DFT results

Formula  Space group  Functional  Remark  Total magnetic moment per atom [μB per atom]
InNHCl  #31  HSE06+D3  -  0.0
RbKGa₂O₄  #82  HSE06  -  0.0
Rh₃In₅SiTe  #42  PBEsol  -  0.0
Tm₃Ni₆Al₂  #229  r2SCAN  4f moments left out  0.0
CsZr₆BCl₁₄  #64  r2SCAN+rVV10  -  0.0
BAsO3  P213  r2SCAN  -  0.0
Dy₄TeSe₅  #43  r2SCAN+rVV10  4f moments left out  0.0
Ba5PtAuAl18  Cm  r2SCAN  -  0.0
filled skutterudite TbFe₄P₁₂  -  r2SCAN  4f moments left out  0.0
Mg2Ti3N2  P63/mmc  r2SCAN  -  0.0
Laves phase RbBi₂  -  r2SCAN+rVV10  -  0.0
ThMnCo₄  #216  r2SCAN  -  1.5
Ba₂HfTiO₆  #225  r2SCAN+U  -  0.0
SbO(SO₄)F  #14  r2SCAN+rVV10  -  0.0
Cs₂Cu₃O₄  #12  r2SCAN+U+rVV10  the magnetic order is undecided  0.1
Hg₂CdSeS₂  #44  HSE06  -  0.0
NiAsP  P213  OFR2  -  0.0
SrBeI₄  #141  r2SCAN+rVV10  -  0.0
Cu3Sn  P-3m1  r2SCAN+rVV10  -  0.0
Ag₂ZnAlF₇ weberite  -  r2SCAN  -  0.0
MgAl3SiO6(BO3)  Pnma  r2SCAN  -  0.0
Pd₆Zn₂B  #225  r2SCAN  -  0.0
PdAuBi  P63/mmc  r2SCAN+rVV10  -  0.0
Mg₁₂Cd₅GaSe₆S₁₂  #8  HSEsol  -  0.0